First-principles data

At the PBEsol level, the band of the O-H stretch of weakly hydrogen-bonded OH bonded to Si (one mode per cell) at the reacting site before the step O-SiMe3* + SiH2Cl2 → O-SiH2Cl* + SiMe3Cl (earlier: SiMe3(NMe2) binds at O-H and loses NMe2 as HNMe2) on (101)-oriented alpha-cristobalite SiO2 with 4.9 Q3 Si-OH surface sites per nm² (simulation cell of 1.6 nm²) shows a mean length of the bonds involved in the stretch of 0.985 angstrom.